Task: estimate the rSCAN result for α-cristobalite GeO2 (P41212) (remark: doubtful: it includes the strain energy of another functional's geometry).
Answer: energy difference ΔE with respect to the C2/c phase -32.00 meV per atom

Task: estimate the DFT (PBE) result for silicon dioxide (SiO2) (P6_222).
Answer: energy difference ΔE with respect to the C2/c phase 8.50 meV per atom